Computed values

ZrAl₃ [I4/mmm], D0₂₃ type, shear strain on (010) along [100], other five stress components kept at zero | PBEsol (remark: the same calculation in r2SCAN missed its lab check) | theoretical shear strength at the first true-stress peak: 17.2 GPa
PtAl2 [Fm-3m], fluorite-type structure, under a constant hydrostatic pressure of 8 GPa, in shear on (001) along [110], other stresses relaxed, stress and strain counted from the hydrostatic state | RPBE (remark: not checked against measurements; in r2SCAN an instability sets in before the peak) | theoretical shear strength at the first true-stress peak: 5.86 GPa | engineering shear strain γ_m corresponding to the stress maximum: 24.5 %